Computed values

| Crystal | Space group | System | Functional | Remark | Surface energy γ [J/m^2] |
|---|---|---|---|---|---|
| AsSBr | #14 | (1 0 $\bar{2}$) surface | r2SCAN+rVV10 | - | 0.14 |
| Ti3Os5Ge2 | I4/m | (110) surface | r2SCAN | - | 2.75 |
| Th$_{2}$KTe$_{2}$Se | #164 | (0001) surface | PBEsol | - | 0.40 |
| Be11Al2Si11P24 | C2 | (111) surface | r2SCAN | - | 1.27 |
| tetragonal KSbF$_{6}$ | #132 | (1 0 1) surface | r2SCAN | - | 0.18 |
| Al$_{2}$CaSiN$_{4}$ | #152 | (10$\bar{1}$1) surface | r2SCAN | may be polar | 2.42 |
| FeLiO$_{2}$ | #12 | (1 0 1) surface | r2SCAN | - | 1.03 |
| CaSrI$_{4}$ | #19 | (1 0 1) surface | r2SCAN+rVV10 | - | 0.24 |
| Y$_{3}$C$_{2}$ | #12 | (1 0 $\bar{1}$) surface | r2SCAN | - | 1.11 |
| Rb4TiO4 | P-1 | (101) surface | r2SCAN | perhaps lowered by a distortion | 0.26 |
| CaGeI$_{4}$ | #65 | (1 3 0) surface | r2SCAN | - | 0.12 |
| Au$_{4}$Ag$_{2}$Pt$_{3}$ | #8 | (1 0 0) surface | r2SCAN | - | 1.19 |
| Cd$_{2}$Ag$_{2}$P$_{3}$S$_{9}$ | #5 | (0 2 1) surface | r2SCAN | - | 0.13 |
| Ta$_{3}$LiN$_{4}$ | #164 | (0001) surface | r2SCAN | - | 1.00 |
| Th$_{3}$Ba$_{2}$Na$_{3}$F$_{18}$ | #8 | (1 1 0) surface | r2SCAN+rVV10 | may be polar | 0.54 |
| CaIr2Si2 | P4/nmm | (100) surface | r2SCAN | - | 1.64 |
| Al$_{3}$Li$_{3}$SiTe$_{4}$Se$_{4}$ | #3 | (1 0 1) surface | r2SCAN+rVV10 | - | 0.57 |
| Zr4W5Mo3 | R-3m | (10-14) surface | r2SCAN | - | 3.14 |
| Sn$_{3}$MgCa$_{4}$ | #140 | (4 1 1) surface | r2SCAN | - | 0.75 |
| Zr$_{2}$GeSiTe$_{2}$ | #115 | (0 0 1) surface | PBEsol | - | 0.20 |
| Cu5GaSi2Se8 | P1 | (110) surface | r2SCAN | - | 0.31 |
| SrBaSiO$_{4}$ | #62 | (1 0 0) surface | r2SCAN | - | 0.82 |
| CdLa$_{2}$BaSe$_{5}$ | #140 | (1 1 2) surface | r2SCAN+rVV10 | perhaps lowered by a distortion | 0.80 |
| double perovskite TaFeCa$_{2}$O$_{6}$ | - | (0 0 1) surface | r2SCAN+U | - | 1.33 |
| AuAgSe | #11 | (1 0 $\bar{1}$) surface | r2SCAN | - | 0.21 |
| BeGeSi$_{29}$N$_{40}$ | #6 | (0 0 1) surface | r2SCAN | - | 2.56 |
| TiGe$_{2}$O$_{6}$ | #60 | (1 1 0) surface | r2SCAN | - | 1.29 |
| Bi$_{2}$PdCs$_{2}$ | #64 | (0 1 0) surface | r2SCAN+rVV10 | - | 0.31 |
| GaInOs | #43 | (1 1 0) surface | r2SCAN+rVV10 | - | 1.55 |
| Sc$_{2}$InAs$_{3}$O$_{12}$ | #74 | (1 1 0) surface | r2SCAN | - | 0.81 |
| Al$_{8}$Ba$_{2}$S$_{13}$ | #6 | (1 0 1) surface, alternate slab termination | r2SCAN | perhaps lowered by a distortion | 0.54 |
| NaAg3Th2O6 | C2/m | (100) surface | r2SCAN | - | 0.64 |